DFT results

N adlayer on the Si-terminated CoSi₂(111) surface, supercell area of 1.12 nm² by optB88-vdW//rev-vdW-DF2 (remark: not checked against measurements; the surface itself rearranges; at best metastable in rev-vdW-DF2; may be far too high, as forms that rebuild the surface were set aside) → mean formation energy per adsorbate at 11.7 per nm², against N₂(g) -0.35 eV, mean formation energy per adsorbate at 14.3 per nm², against N₂(g) -0.27 eV
monoclinic HfO₂, pair made of Si incorporated on the Hf sublattice and the O self-interstitial, charge -1, spin 1/2, about C1 symmetry, nucleus: Si with 4 O at 1.63 to 1.66 Å, part of the defect, 3.09 Å from the atom with the most spin by PBEsol on HSE06 geometries (remark: this charge is never the stable one; the isotropic part lacks core polarization) → isotropic part of the ²⁹Si hyperfine tensor 3.24 MHz, axial component b of the ²⁹Si hyperfine tensor (A∥ = a + 2b) -2.34 MHz
gas-phase ion-pair formation e⁻ + SiMe(NCO) → SiMe⁺ + NCO⁻ + e⁻ by CCSD(T)//ωB97X-D3(BJ) (remark: not checked against measurements) → thermodynamic energy threshold E_thr at 0 K 8.25 eV
clean (110) surface of tungsten, surface W atom (bonded to 10 W, and to Cl of the adsorbate; level with the adsorbate-free surface's top heavy atom; one of 5 alike) beside the adsorbed product of the step MoO2Cl* → MoO2* + Cl* (earlier: MoO2Cl2 dissociates at its bond to Cl), coverage = 0.88/nm2 by r2SCAN on r2SCAN+rVV10 geometries (remark: the product may have lower forms) → Bader charge on W in the ground state 0.11 e, Bader charge on core-ionised W, counting the hole's positive charge -0.45 e, initial-state W 4f7/2 CLS range over like atoms (max − min) 0.14 eV
Nb (Im3̄m), step running along the [11̄1] direction on the (110) facet, unreconstructed, monatomic step, from vicinal (6 5 1̄), terrace width 14.8 Å by DFT-PBEsol (remark: the same calculation in r2SCAN+rVV10 missed its lab check) → step energy per repeat unit along the edge 436 meV, step energy per unit length 153.2 meV/Å
H2S adsorbed on amorphous Al2O3 with 7.2 OH per nm², coverage 0.90 per nm², intact by r2SCAN+rVV10 (remark: one small patch, and a learned potential made the glass; the surface is metastable, as it has a lower form) → distortion energy of the surface on adsorption 0.05 eV, adsorbate deformation energy 0.02 eV, adsorbate-slab interaction energy, excluding deformation energies -0.69 eV, nonlocal dispersion contribution to the adsorption energy -0.12 eV, ΔZPVE upon adsorption 0.07 eV, highest harmonic wavenumber of the adsorbate 2522 1/cm
α-quartz GeO₂ (P3₁21), O monovacancy, charge +1, spin 1/2, about C1 symmetry, nucleus: O with 2 Ge at 1.74 to 1.77 Å, 1.77 Å from the atom with the most spin, the higher in isotropic coupling's size of 2 such by DFT-HSE06 (remark: this charge is never the stable one) → site-projected net spin of p character (PAW sphere) 0.057 electrons
gas-phase reaction ReO3Et → ReO3H + C2H4 by PBE0-D3(BJ) (remark: not checked against measurements) → ΔrH(298 K) 156.6 kJ/mol, entropy of reaction at 298 K and 1 bar 146 J/(mol K)
gas-phase reaction NbPhCl4 → NbCl4 + Ph by PBE0-D3(BJ) → r(Nb-C), leaving ligand, reactant geometry 2.110 Å, total Mayer-Wiberg bond order to the leaving ligand 0.91, relaxed force constant of the dissociating bond 188 N/m, Bader charge of the leaving ligand in the reactant -0.27 e, non-ZPE-corrected dissociation energy to fragments in their unrelaxed geometries 297 kJ/mol
surface reaction SiHCH₃_ads → CH₃_ads + SiH_ads at the Ni/Si-terminated (111) surface of NiSi by RPBE//rev-vdW-DF2 → forward activation barrier from the adsorbed reactant 1.14 eV
aqueous-phase [Mn(NH₃)₅(H₂O)]2+, sextet state, octahedral geometry by ωB97M-V/SMD//B3LYP-D4 with no outer waters → highest occupied orbital eigenvalue ε_H -8.390 eV, energy of the lowest unoccupied molecular orbital (which may be diffuse) 0.570 eV, implicit solvation energy -776.2 kJ/mol, molecular dipole moment referenced to the center of mass 1.90 D
clean Si0.5Ge0.5(001)-2×1, strained to the lattice of Si (−2.0%), reaction GeH4(g) → GeH3* + H* (dissociative adsorption) at the two atoms of one dimer (bare Si and bare Si), 2.36 nm² cell by RPBE//r2SCAN+rVV10 (remark: not checked against measurements; one random arrangement of the alloy) → energy of adsorption before reaction, with negative values for bound states 0.10 eV, overall reaction energy, from the separated reactants to the product -1.66 eV
bare ruthenium(0001), reaction Ru(tmm)(CO)3 → Ru(tmm)(CO)2* + CO* (Ru(tmm)(CO)3 = tricarbonyl(trimethylenemethane)ruthenium) at a full inhibitor layer of methanesulfonic acid (bound by MeSO3H → CH3SO3* + ½ H2; 5.7 per nm²), less one molecule per cell,, 1.57 nm² surface unit cell, gas-phase pressure of 10 Pa by transition-state theory on optB88-vdW//r2SCAN+rVV10 (remark: not checked against measurements; a structure isn't fully relaxed; a surface atom is drawn up, over an unknown barrier; from a constrained structure, not a true saddle; the inhibitors move aside, over an unknown barrier; with estimated vibrations) → log10 of the rate constant from the adsorbed state in s⁻¹ at 250 °C -22.3
In-Ga-Zn oxide (amorphous, 1:1:2 metal atomic ratio), In atom (neighbours O at 2.10, 2.12, 2.23, 2.24 and 2.26 Å; nearest metal Ga at 3.11 Å; 1.98 Å from the defect) at an O vacancy holding one H (charge 0; as H on metal; the missing O was bonded to 1 In, 1 Ga and 2 Zn; nearest metals In at 2.0 Å, In at 2.0 Å, Zn at 2.1 Å, Ga at 2.6 Å and Zn at 3.3 Å) by LAK on r2SCAN geometries (remark: a learned potential made the glass; it may ionize in a larger cell; this form is never the stable one in HSE06) → s-channel spin population in the atom's projector augmented-wave sphere 0.047 electrons, spin-up minus spin-down p occupancy of the atom's PAW sphere 0.033 electrons, d spin density integrated over the atom's PAW sphere 0.009 electrons
AlCTa₂ (P6₃/mmc), vacancy-assisted Cu migration, occupying the Al lattice site, associated with a missing Al atom by RPBE on r2SCAN geometries (remark: not checked against measurements; activation energies built on it missed their lab check) → E_m in the (001) plane 0.65 eV, highest transition-state energy among the impurity hops, referenced to the ground-state impurity–vacancy complex 0.56 eV
gas-phase dissociative ionization e⁻ + BH2(vinyl) → BH2⁺ + C2H3 + 2 e⁻ by PBE0-D3(BJ)//ωB97X-D3(BJ) (remark: not checked against measurements) → thermodynamic energy threshold E_thr at 0 K 13.34 eV